Calculated properties

Crystal, Space group, Theory, Result
gamma′-Fe₃PdN, -, GGA-PBEsol, "electron phonon coupling lambda (carriers by spin, minority) 0.57; transport electron phonon coupling (carriers by spin, minority) 0.57"
Hf₃AlN, "Cmcm, No. 63", PBEsol + SOC, electron phonon coupling lambda 0.35; three lowest branches share of lambda 18 %; superconducting temperature 0.11 K; superconducting temperature anisotropic 0.13 K; superconducting temperature by McMillan's formula 0.13 K; superconducting temperature by Allen and Dynes formula 0.13 K
Sc₆Rh₇Al₁₆, "Fm3̄m, No. 225", r2SCAN meta-GGA, electron phonon coupling lambda 0.39; three lowest branches share of lambda 21 %; superconducting temperature 0.24 K; superconducting temperature anisotropic 0.33 K; superconducting temperature by McMillan's formula 0.28 K; superconducting temperature by Allen and Dynes formula 0.29 K
La₅AsTe₄, "I4/mmm, No. 139", r2SCAN meta-GGA, electron phonon coupling lambda 0.37; three lowest branches share of lambda 19 %; superconducting temperature 0.00 K; superconducting temperature anisotropic 0.12 K; Sommerfeld coefficient with phonon enhancement 18 mJ/(K² mol of formula units); states of both spins at Fermi level 0.57 per eV per atom